DFT results

With RPBE, we obtain for aluminum arsenide (space group F-43m, No. 216) (under a constant hydrostatic tension of 2 GPa, in tension along [100], other stresses relaxed, stress and strain counted from the hydrostatic state) a true stress at 30% elongation of 18.6 GPa, a true stress at 32.5% elongation of 18.8 GPa, a true stress at 35% elongation of 18.8 GPa, a true stress at 37.5% elongation of 18.5 GPa and a true stress at 40% elongation of 17.8 GPa. Calculations on the band of the antisymmetric Hf-O stretch of O bonded to three Hf (the 2nd highest in wavenumber of 3 such; one mode per cell) at the reacting site after the step O-H* + O-HfCl3* → (O)2HfCl2* + HCl (earlier: HfCl4 binds at O-H and loses Cl as HCl; one surface proton had also moved) on hydroxylated m-HfO2(001) with 7.6 bridging OH/nm² (1.1 nm² cell) with rev-vdW-DF2 (remark: such values missed their lab check in r2SCAN+rVV10; the product may have lower forms) yield a vibrational frequency in the harmonic approximation of 627 cm⁻¹. With r²SCAN, we obtain for an O atom (bonded to 4 In; 3.57 Å from the defect) at an O vacancy (charge 0; the missing O was bonded to 4 In; nearest metals In at 1.8 Å, In at 1.9 Å, In at 1.9 Å, In at 3.6 Å and In at 3.7 Å) in amorphous 5:1:3 indium-gallium-zinc oxide (remark: such values missed their lab check; a learned potential made the glass; the sign means little, as η is near 1) an electric quadrupole coupling constant C_Q of the O-17 nucleus of 3.52 MHz and an electric field gradient asymmetry parameter of 0.98. With harmonic transition-state theory on optB88-vdW//rev-vdW-DF2, we obtain for the decomposition of adsorbed Al(N(CH3)2)3F to adsorbed Al(N(CH3)2)2F and adsorbed N(CH3)2 on RuAl(110) terminated by both Al and Ru (remark: the same calculation in rev-vdW-DF2 missed its lab check on barriers) a log10 of the forward rate constant in s⁻¹ at 200 °C of 9.2, a log10 of the forward rate constant in s⁻¹ at 300 °C of 9.8, a log10 of the forward rate constant in s⁻¹ at 400 °C of 10.2 and a log₁₀(k_−1/s⁻¹), reverse step, per site with θ = 1 for each reacting adsorbate, T = 300 °C of 5.9.